* indium gallium zinc oxide (#10), Oᵢ-Al_Zn pair, Ga and Zn ordered in rows, charge 0, spin 1/2, about C1 symmetry, nucleus: In with 6 O at 2.16 to 2.23 Å, 3.44 Å from the atom with the most spin: HSE06 (remark: this charge is never the stable one) CQ(¹¹⁵In) 138 MHz, electric field gradient asymmetry parameter 0.44, spin density integrated over the atom's Voronoi cell 0.000 electrons
* c-diindium trioxide, Va_In-Mg_In pair, charge 0, spin 1, on the In site with 6 O at a mean 2.18 Å and the In site with 6 O at a mean 2.19 Å, about C1 symmetry, nucleus: In with 5 O at 2.08 to 2.18 Å, 3.62 Å from the atom with the most spin: r²SCAN on HSE06 geometries CQ(¹¹⁵In) 330 MHz, spin density integrated over the atom's Voronoi cell 0.002 electrons